DFT results

compound	system	theory	remark	result
dissociation of cyclo[CH(SiH3)CHCHCHCH]* into cyclo[CH(SiH2)CHCHCHCH]* and H* on the Ru/Si-terminated (110) slab of CsCl-type RuSi	-	optB88-vdW//rev-vdW-DF2	not checked against measurements	surface reaction energy ΔE, each adsorbate in its own cell -0.05 eV
breakdown of CCC already adsorbed on rhodium (111) into C2* and adsorbed C	-	RPBE//rev-vdW-DF2	not checked against measurements	surface reaction energy ΔE, each adsorbate in its own cell -0.21 eV
bare W(110)	reaction HexSH → C6H13S* + H* (by S-H scission; HexSH = hexanethiol), 1.13 nm² cell	r²SCAN+rVV10	not checked against measurements	ΔE, separated reactants → adsorbed products -4.10 eV
the reaction CH3Br* → CH3* + Br* on Si-terminated tetragonal WSi2(112)	-	rev-vdW-DF2	not checked against measurements	surface reaction energy ΔE, each adsorbate in its own cell -2.37 eV
reaction Al(dmap)* → Al* + dmap* on Ni(111)	dmap: 1-dimethylamino-2-propoxide	rev-vdW-DF2	this method puts whole depositions too far uphill	surface reaction energy ΔE, each adsorbate in its own cell 1.18 eV
H/Si0.5Ge0.5(100)-(2×1) at a coverage of one H on each dimer atom	etch step (*Si)GeH3 → *SiH + GeH2(g) (GeH2 leaving; once the site has reacted with 2 H2), at the Ge that starts bonded to H at 1.53, H at 1.53, H at 1.54 and Si at 2.39 Å, whose 1.53 Å bond breaks, whose 2.39 Å bond breaks, 1.22 nm² cell	r²SCAN+rVV10	this method missed its lab check on desorption; may include the relief of strain in an etched pit; one random arrangement of the alloy	reaction energy (products separated) 2.08 eV
Al(CH3CH(CH2)CH3)2(ad) + Ti(CH3)Cl3(ad) → Al(CH3CH(CH2)CH3)2Cl(ad) + Ti(CH3)Cl2(ad) on γ-TiAl(110) (Al-terminated)	-	rev-vdW-DF2	this method puts whole depositions too far uphill	surface reaction energy ΔE, each adsorbate in its own cell 0.32 eV
dissociation of adsorbed MoOCl3 into adsorbed MoOCl2 and Cl on Mo/N-terminated β-Mo2N(001)	-	optB88-vdW//rev-vdW-DF2	this method puts whole depositions too far uphill	surface reaction energy ΔE, each adsorbate in its own cell 0.17 eV
the reaction SiH3OC(CH3)(CHC(CH3)(O))* → acac* + SiH3* on Cu(111)	acac: acetylacetonate	r²SCAN+rVV10//rev-vdW-DF2	not checked against measurements; a lower, chelated state may have been missed	surface reaction energy ΔE, each adsorbate in its own cell -0.09 eV
the reaction COH* → OH* + C* on Ni/Si-terminated NiSi(010) (axes b < a < c)	-	r²SCAN+rVV10//rev-vdW-DF2	not checked against measurements	surface reaction energy ΔE, each adsorbate in its own cell -1.44 eV
H atom transfer from adsorbed CH3C(C)CH2 to the Al-terminated RuAl(100) surface, leaving CH3C(C)CH*	-	optB88-vdW//rev-vdW-DF2	not checked against measurements	surface reaction energy ΔE, each adsorbate in its own cell 0.30 eV
SiI2* ⟶ SiI* + I* at the Si-terminated (011) facet of PtSi (lattice constants b < a < c)	-	r²SCAN+rVV10//rev-vdW-DF2	not checked against measurements	surface reaction energy ΔE, each adsorbate in its own cell -0.65 eV
a-HfO2 (6.7 OH/nm²)	reaction EtSH → SEt* + H* (by S-H scission; EtSH = ethanethiol), 1.19 nm² cell	optB88-vdW//r²SCAN+rVV10	not checked against measurements; one patch of a glass that a learned potential made; other bonds change too	reaction energy from the separated reactants to the adsorbed products, with the surface annealed -0.79 eV
conversion of surface-bound cyclo[C(CHCH)CHCHCHCHCH] to cyclo[C(CHC)CHCHCHCHCH] by O adatoms, with OH* as co-product, on Ru(10-15)	-	optB88-vdW//rev-vdW-DF2	not checked against measurements	surface reaction energy ΔE, each adsorbate in its own cell -0.05 eV
CH2OH* dissociation to HCHO* + H* at the (110) surface of molybdenum	-	RPBE//rev-vdW-DF2	not checked against measurements	surface reaction energy ΔE, each adsorbate in its own cell -1.11 eV
reaction Ta((CH3)3CN)(N(CH3)2)* → Ta(N(CH3)2)* + (CH3)3CN* on Si-terminated TaSi2(10-12)	-	optB88-vdW//rev-vdW-DF2	this method puts whole depositions too far uphill	surface reaction energy ΔE, each adsorbate in its own cell 0.46 eV
TiN(111) capped by 1 ML O in the next-layer N positions, with one in three O bearing H	reaction SiMe2(NMe2)2 → SiC6H18N2(H)* (in which the surface's O-H bond parts, with what it took from the surface in brackets; SiMe2(NMe2)2 = bis(dimethylamino)dimethylsilane), 0.93 nm² cell	RPBE//r²SCAN+rVV10	not checked against measurements	ΔE, separated reactants → adsorbed products 0.09 eV
the reaction CH3N* → CH2N* + H* on Si-terminated CoSi2(111)	-	optB88-vdW//rev-vdW-DF2	not checked against measurements	surface reaction energy ΔE, each adsorbate in its own cell -0.11 eV
H-capped silicon (100)-(2×1) surface, one H on each atom of the dimers	reaction Si-H* + Hf(MeCp)2Me(OMe) → Si-Hf(MeCp)2(OMe)* + CH4 (Hf(MeCp)2Me(OMe) = methoxo(methyl)bis(methylcyclopentadienyl)hafnium), 1.18 nm² cell	rev-vdW-DF2//r²SCAN+rVV10	not checked against measurements; the gaseous product is hardly bound there	ΔE, separated reactants → adsorbed products -0.57 eV
a-SiN:H with 20 at.% H (Si44N62H26 model)	reaction Si-N + HBr → Si-Br + H-N of one molecule with one Si-N bond, at one 1.79 Å bond picked for a low product and as typical, with the attacked Si bonded to 1 H and 3 N, and the leaving N to 1 H and 2 Si at angles of 109° and 136° to the bond	r²SCAN on r²SCAN+rVV10 geometries	the same calculation in r2SCAN+rVV10 missed its lab check on reaction energies; the glass is a bond-switching model; the molecule falls apart with no barrier; includes a lasting rearrangement of the glass	net reaction energy E_rxn (reference: molecule in vacuum and empty glass matrix, negative values favorable) -0.90 eV
the reaction Al(CH3CH(CH2)CH3)2(Cp)* → Al(CH3CH(CH2)CH3)2* + (Cp)* on Al-terminated Al3Ti(110)	-	RPBE//rev-vdW-DF2	this method puts whole depositions too far uphill	surface reaction energy ΔE, each adsorbate in its own cell -0.54 eV
IrCl(CO)3* + O* → IrCl(CO)2* + CO2* on Ir(111)	-	rev-vdW-DF2	this method puts whole depositions too far uphill	surface reaction energy ΔE, each adsorbate in its own cell 0.21 eV
hydrogenated amorphous SiCN with 39 atomic percent hydrogen (simulated as Si36N22C28H54)	reaction Si-CH3 + H2O → Si-OH + CH4 of one molecule with one Si-CH3 bond, at one 1.87 Å bond picked as typical, with the attacked Si bonded to 1 H and 3 C, and the leaving C to 3 H and 1 Si at angles of 105°, 113° and 114° to the bond	rev-vdW-DF2 on r²SCAN+rVV10 geometries	the same calculation in r2SCAN+rVV10 missed its lab check on reaction energies; the glass is a bond-switching model	E(reacted glass) + E(gas-phase by-product) − E(pristine glass) − E(gas-phase reactant) -1.16 eV
amorphous Al2O3 with 7.2 OH per nm²	reaction O-H* + SiCl4 → O-SiCl3* + HCl, 1.11 nm² cell	rev-vdW-DF2//r²SCAN+rVV10	not checked against measurements; one patch of a glass that a learned potential made; other bonds change too; the slab has a lower form	ΔE, separated reactants → adsorbed products -1.38 eV; overall energy change of reaction from isolated reactants to isolated products -0.96 eV; reaction energy for desorption of the gaseous product 0.42 eV
wz-CoO(0001) with 5.7 bridging OH nm⁻², as a model of the native oxide on cobalt	reaction O-H* + Mo(NMe2)4 → O-Mo(NMe2)3* + HNMe2 (Mo(NMe2)4 = tetrakis(dimethylamido)molybdenum), 1.40 nm² cell	rev-vdW-DF2//r²SCAN+rVV10	not checked against measurements; this method nearly closes the oxide's gap	ΔE, separated reactants → adsorbed products -2.00 eV; overall energy change of reaction from isolated reactants to isolated products -1.41 eV; reaction energy for desorption of the gaseous product 0.60 eV
loss of one H atom from adsorbed CHC to the Al/Ir-terminated IrAl(110) surface, leaving C2* and H*	-	optB88-vdW//rev-vdW-DF2	not checked against measurements	surface reaction energy ΔE, each adsorbate in its own cell 0.00 eV
a-Ta2O5 (4.7 OH/nm²)	reaction MoCl5 → MoCl4* + Cl* at a full inhibitor layer of ethanol (bound by EtOH + OH* → C2H5O* + H2O; 4.7 per nm²), 1.27 nm² cell	optB88-vdW//r²SCAN+rVV10	not checked against measurements; in the adsorbed product the ligand only bridges to the surface; one patch of a glass that a learned potential made; the slab has a lower form	ΔE, separated reactants → adsorbed products -0.24 eV
a-SiO2 (4.1 OH/nm²)	reaction [C4H10O2Si]H* + MoO2Cl2 → [C4H10O2Si]MoO2Cl* + HCl at a full inhibitor layer of butyltrihydroxysilane (bound by Si(nBu)(OH)3 + H* → SiC4H11O2* + H2O; 2.8 per nm²), less one molecule per cell,, 1.45 nm² cell	ωB97M-V//r²SCAN+rVV10	not checked against measurements; one patch of a glass that a learned potential made; the separated products may be too high; the slab has a lower form	overall energy change of reaction from isolated reactants to isolated products -0.33 eV
the reaction CH3CNHCH2* → CH3CNCH2* + H* on Ni-terminated δ-Ni2Si(100) (axes b < a < c)	-	optB88-vdW//rev-vdW-DF2	not checked against measurements	surface reaction energy ΔE, each adsorbate in its own cell 0.34 eV
conversion of adsorbed Rh(CH3)(PF3)2 and adsorbed hydrogen into adsorbed Rh(PF3)2 and adsorbed CH4 on Al/Rh-terminated RhAl(110)	-	rev-vdW-DF2	this method puts whole depositions too far uphill	surface reaction energy ΔE, each adsorbate in its own cell -0.75 eV
amorphous Si3N4 with 4.3 NH2 and 4.3 NH per nm², carrying the product of N-H* + Mo(NMe2)4 → N-Mo(NMe2)3* + HNMe2	reaction Mo(NMe2)3* + H2 → MoH(NMe2)2* + HNMe2, 1.16 nm² cell	ωB97M-V//r²SCAN+rVV10	not checked against measurements; a structure isn't fully relaxed; its edge-sharing tetrahedra may be unusually reactive; one patch of a glass that a learned potential made; the reference surface relaxed to a lower form; the slab has a lower form	ΔE, separated reactants → adsorbed products 0.16 eV; overall energy change of reaction from isolated reactants to isolated products 0.82 eV; reaction energy for desorption of the gaseous product 0.66 eV
bond scission in COOH* giving CO* and OH* on C49-TiSi2(021) terminated by Si atoms (lattice constants a < c < b)	-	RPBE//rev-vdW-DF2	not checked against measurements	surface reaction energy ΔE, each adsorbate in its own cell -0.74 eV